{"compound": "CsPZn", "space_group": "P-6m2", "system": "-1.6% uniaxial strain parallel to [1-100]", "method": "mTASK", "CBM effective mass [m₀]": 0.38}
{"compound": "CH₃F₂NOS", "space_group": "P-1", "system": "at 0.5 GPa", "method": "r2SCAN+D3(BJ)", "CBM effective mass [m₀]": 1.07}
{"compound": "C₄H₆O₂Se₂", "space_group": "P-1", "method": "HSE06+D3", "remark": "doubtful", "CBM effective mass [m₀]": 4.62}
{"compound": "Ga₂N₇Sc₃Y₂", "space_group": "R3m", "system": "cell parameters taken from Sc₃In₂Ga₂N₇", "method": "HLE16", "CBM effective mass [m₀]": 0.44}
{"compound": "Ba₂La₂O₁₂W₂Zn", "space_group": "R-3", "method": "OFR2", "CBM effective mass [m₀]": 2.21}
{"compound": "CHf₂N₄", "space_group": "P-3m1", "system": "(0001) biaxial strain, ε = +3%", "method": "GLLB-SC", "CBM effective mass [m₀]": 0.93}
{"compound": "LaLuO₃", "space_group": "P3m1", "method": "optB88-vdW", "CBM effective mass [m₀]": 0.94}
{"compound": "B₄CCl₆O", "space_group": "R3m", "system": "applied [11-20]–[0001] shear of +1.5%", "method": "r2SCAN+D3(BJ)", "remark": "doubtful: two programs disagree under rVV10", "CBM effective mass [m₀]": 2.29}